{"formula": "In-Ga-Zn oxide (amorphous, 2:1:3 metal atomic ratio)", "case": "O atom (neighbours Ga at 1.90 Å (which has 4 O), Zn at 2.04 Å (4 O), Zn at 2.19 Å (4 O), In at 2.21 Å (5 O); 2.19 Å from the defect) at an O vacancy (charge 0; the missing O was bonded to 3 In and 1 Zn; nearest metals In at 2.2 Å, In at 2.3 Å, Zn at 2.4 Å, Zn at 3.2 Å and Zn at 3.2 Å)", "xc": "HSE06 ΔSCF on r²SCAN geometries", "remark": "not checked against measurements; a learned potential made the glass; it may ionize in a larger cell; includes a lasting rearrangement of the glass", "O 1s core-level binding energy shift relative to the O average in the defect-free film [eV]": 0.51}
{"formula": "monoclinic HfO2", "sg": "P21/c", "case": "C on O's site next to Sn on Hf's site, on the O site with 3 Hf neighbours at a mean 2.08 Å, net spin 0 μB at charge +2 and 1 μB at charge +1, in a metastable form at charge +2", "xc": "hybrid DFT (HSE06)", "remark": "a lower electronic state was found; one charge is never the lowest (negative U); the host also self-traps holes; such barriers missed their lab check, and real ones can be far lower", "classical hole capture barrier at charge +1 from the configuration coordinate diagram [eV]": 0.27, "nonradiative hole capture barrier in the Marcus approximation, charge state +1 before capture [eV]": 0.19}
{"formula": "In-Ga-Zn oxide (amorphous, 3:1:1 metal atomic ratio)", "case": "O atom (bonded to 4 In; 3.66 Å from the defect) at interstitial H (charge +1; as a hydroxyl; nearest metals In at 2.6 Å, Ga at 2.7 Å, In at 2.7 Å, In at 2.8 Å and In at 2.8 Å)", "xc": "HSE06 on r²SCAN geometries", "remark": "such values missed their lab check; a learned potential made the glass", "nuclear quadrupole coupling constant C_Q of ¹⁷O [MHz]": 4.24}
{"formula": "tetragonal Pt2Si", "sg": "I4/mmm", "case": "isolated 0.61 nm thick (112) slab, 3-layer slab", "xc": "PBEsol on rescaled r²SCAN geometries", "remark": "not checked against measurements", "formation energy per atom relative to the parent bulk crystal at 0 K [eV per atom]": 0.512, "excess energy per unit nominal surface area at 0 K [J/m²]": 1.63}
{"formula": "AlH2(CH3) surface species on a NiAl(100) slab with aluminum termination", "xc": "r²SCAN+rVV10//rev-vdW-DF2", "remark": "the same calculation in rev-vdW-DF2 missed its lab check on binding energies", "Gibbs adsorption energy within the harmonic approximation at 200 °C and 10 Pa [eV]": -1.77, "Gibbs adsorption energy within the harmonic approximation at 300 °C and 10 Pa [eV]": -1.52, "Gibbs adsorption energy within the harmonic approximation at 400 °C and 10 Pa [eV]": -1.26}
{"formula": "gas-phase dissociation GaCpMe2⁻ → GaMe2⁻ + Cp", "xc": "ωB97M-V//ωB97X-D3(BJ)", "remark": "not checked against measurements", "D(0 K) [eV]": 2.05}
{"formula": "interstitial hydrogen in amorphous indium silicon oxide (In:Si = 5:1)", "case": "sample #3, 155 atoms", "xc": "HSE06 + transition-state theory with r²SCAN prefactors", "remark": "a learned potential made the glass; the activation energy is too high, to judge by measurements on In-Ga-Zn oxides", "activation energy of the defect diffusion coefficient, charge +1, 100–400 °C [eV]": 1.46, "log10 of the diffusion prefactor in cm²/s (charge +1, 100 to 400 °C)": -1.1}
{"formula": "reaction of gaseous BH(CH3)2 with BH3 to give two molecules of BH2CH3", "xc": "PW6B95-D3(BJ)//ωB97X-D3(BJ)", "remark": "not checked against measurements", "heat of reaction ΔH at 298 K [kJ mol⁻¹]": -1.9}
{"formula": "gas-phase dissociative ionization e⁻ + Se(NH2)(NHtBu) → Se(NHtBu)⁺ + NH2 + 2 e⁻", "xc": "PBE0-D3(BJ)//ωB97X-D3(BJ)", "remark": "not checked against measurements", "reaction threshold energy from thermochemistry at 0 K [eV]": 9.94}
{"formula": "interstitial H near the interface of amorphous La2O3 on amorphous SiO2", "case": "2.4 Å into the amorphous SiO2 from interface 1, bonded to 1 O at charge +1, bonded to 1 Si at charge -1", "xc": "DFT (r2SCAN)", "remark": "one site in one model; shallow levels aren't counted; includes a wider rearrangement of the stack", "stable charge state at the VBM of amorphous La2O3 [e]": 1, "defect charge state with the Fermi level at the conduction band edge of amorphous La2O3 [e]": -1}
{"formula": "pristine (0001) face of beta-Si3N4", "case": "band of the N-C stretch of CH3 bonded to N (mixed with the C-C stretch of CH3 bonded to C; the lower in wavenumber of 2 such; one mode per cell) at the reacting site after the step Hf(NEtMe)4 → Hf(NEtMe)3* + NEtMe*, supercell cross-section 1.5 nm²", "xc": "DFT (PBEsol)", "remark": "such values missed their lab check in r2SCAN+rVV10; the product may have lower forms", "band position (harmonic approximation) [cm-1]": 993}
{"formula": "reaction of [Sn(C2H3O2)(OH)3(H2O)2] with C2H4O2 in water to give [Sn(C2H3O2)2(OH)2(H2O)2] and H2O", "case": "ligand, in any protonation state: acetate", "xc": "ωB97M-V/SMD//B3LYP-D4 with no outer waters", "remark": "not checked against measurements, and ωB97M-V/SMD's mean absolute error on binding constants is 9.3 log units", "log Keq at 25 °C": 1.7, "standard Gibbs energy of reaction (ΔrG°) at 25 °C [kJ mol⁻¹]": -9.7}
{"formula": "gaseous AlMe(hfac)", "case": "name: (hexafluoroacetylacetonato)(methyl)aluminium", "xc": "G0W0@ωB97X-D3(BJ)//ωB97X-D3(BJ)", "remark": "not checked against measurements", "ionisation energy of occupied level 19, counted from the highest, degenerate levels grouped [eV]": 16.7, "ionisation energy of occupied level 20, counted from the highest, degenerate levels grouped [eV]": 16.7, "ionisation energy of occupied level 21, counted from the highest, degenerate levels grouped [eV]": 17.4, "ionisation energy of occupied level 22, counted from the highest, degenerate levels grouped [eV]": 18.4, "ionisation energy of occupied level 23, counted from the highest, degenerate levels grouped [eV]": 18.9, "ionisation energy of occupied level 24, counted from the highest, degenerate levels grouped [eV]": 20.1}
{"formula": "freestanding HfO2 membrane with (001) faces and 6 cation layers, derived from the antipolar orthorhombic Pbca polymorph", "case": "hkl with respect to a = 10.0 Å, b = 5.2 Å, c = 5.0 Å, bare surfaces, 1 Ti on Hf sites per 52 Å² supercell, dopants at the film centre", "xc": "r²SCAN on r²SCAN+rVV10 geometries", "remark": "not checked against measurements", "solution energy with chemical potentials set by rutile TiO2 and m-HfO2 [eV per Ti]": 0.332, "magnitude of the change in the vacuum-level step ΔE_vac due to doping [eV]": 0.20}
{"formula": "boundary diffusion of H in hcp Ti along the (11-21)[1-100] symmetric tilt boundary", "xc": "DFT (PBEsol)", "remark": "the same calculation in r2SCAN missed its lab check", "Q along [1-100] (formation + migration) [eV]": 0.30, "Q along [11-2-6] (formation + migration) [eV]": 0.32, "activation energy difference relative to bulk diffusion, along the easiest direction [eV]": -0.23, "difference between grain-boundary and bulk activation energies plus segregation energy (lowest-barrier direction) [eV]": -0.02}
{"formula": "Re-for-Ta substitution in amorphous Ir45Ta55", "case": "mean across local environments, one per site", "xc": "PBEsol on r²SCAN geometries", "remark": "the same calculation in r2SCAN missed its lab check; a learned potential made the glass; only 2 sites gave a value; sites were chosen for an easy hop of the host's atom", "ΔEa vs Ta self-diffusion, vacancy hop (barrier difference − binding) [eV]": 1.39}